DFT results

Compound	System	Functional	Remark	Result
V_O–N complex near the a-HfO2/a-In3GaZn2O8 interface	6.4 Å into the amorphous In3GaZn2O8 from interface 1	HSE06	one site in one model; this method missed its lab check	isotropic N-14 hyperfine coupling of the atom with the most spin (charge state +3) 23.3 MHz
Ga vacancy near the pseudomorphic Al0.5Ga0.5N/GaN(0001) interface	6.0 Å into the Al0.5Ga0.5N from interface 2, the N face, (000-1), of GaN against Al0.5Ga0.5N, at a site bonded to 4 N	HSE06	one site in one model; the defect moves or rebonds away from this site; this method missed its lab check	isotropic N-14 hyperfine coupling of the atom with the most spin (charge state +4) 28.2 MHz